beta-ferrous sulfate, neutral interstitial H, supercell size: 48 atoms / LC-ωPBE (remark: doubtful) / calculated largest energy gap near the Fermi level: 5.555 eV
SnZnS2 [Cm], sheet, 1 layer / r2SCAN+D3(BJ) (remark: doubtful) / valence band maximum below the vacuum level: 6.14 eV
AlSiCN (11-20) surface [No. 156], 6.2 Å thin film / WC (remark: doubtful: it includes the strain energy of another functional's geometry) / surface energy σ: 2.59 J/m^2
titanium vanadium gallium sulfide Ti<sub>2</sub>V<sub>2</sub>GaS<sub>8</sub> [No. 44], (110) face, 14.5 Å thin film / HISS / valence band maximum below the vacuum level: 6.32 eV
molybdenum silicide MoSi [No. 129] / r2SCAN+D3(BJ) / N(E) within ~0.4 eV of E<sub>F</sub>: 0.333 states/eV per atom
Ca-Hf-Ir compound Ca<sub>2</sub>HfIr<sub>3</sub> [No. 194], (10-10) face, 14.7 Å thin film / HSE06 (remark: doubtful: it includes the strain energy of another functional's geometry) / surface energy σ: 1.40 J/m^2
Co-Cu-In compound CoCuIn [No. 63], In-site Zn, 1/8 substitution / PBEsol+DMFT / largest lasting magnetic moment of any d shell in the paramagnetic regime: 0.842 Bohr magnetons / highest instantaneous on-site magnetic moment of the d electrons: 1.577 Bohr magnetons
Li2Cu2TiS4 [I-42m] / HSE06 / calculated E<sub>g</sub> (direct): 2.909 eV
KCd2F5 [Immm], Br substituting for F (3-fold site), 1 in 20 / LDA (remark: doubtful: it includes the strain energy of another functional's geometry) / substitution energy E<sub>sub</sub>: 2.86 eV
Ca2HfZrSb4 [P2/m], neutral Zr-on-Hf antisite, 32-atom cell, from the pure elements / PET-OMat-S (machine-learned potential) / defect formation enthalpy ΔH<sub>f</sub>: -0.31 eV
YTeBr [Pmmn], sheet, 2 layers / HSE03 / valence band maximum below the vacuum level: 5.87 eV
titanium vanadium molybdenum carbide Ti<sub>6</sub>VMoC<sub>4</sub> [No. 160], neutral C vacancy (next to 1 Mo, 4 Ti and 1 V), supercell size: 24 atoms / r2SCAN / N(E) within ~0.4 eV of E<sub>F</sub>: 0.730 states/eV per atom
Mg-Pd-Ga compound Mg<sub>3</sub>Pd<sub>3</sub>Ga<sub>2</sub> [No. 63], (010) face, 9.9 Å thin film / r2SCAN / N(E) within ~0.2 eV of E<sub>F</sub>: 0.333 states/eV per atom
magnesium molybdenum nitride Mg<sub>3</sub>MoN<sub>4</sub> [No. 12], neutral N vacancy (site 2 of 3), supercell size: 48 atoms / HSE06 (remark: doubtful: differences from other cells or methods may come from unequal k-meshes, smearings or other settings) / largest atomic spin magnetic moment: 0.529 Bohr magnetons
Mg-Ti-Pt compound MgTiPt<sub>6</sub> [No. 123] / SOGGA / N(E) within ~0.4 eV of E<sub>F</sub>: 0.554 states/eV per atom
Pb5STe4 [C2/m], (010) surface, 6.7 Å film / r2SCAN+rVV10 / CBM depth below vacuum: 4.33 eV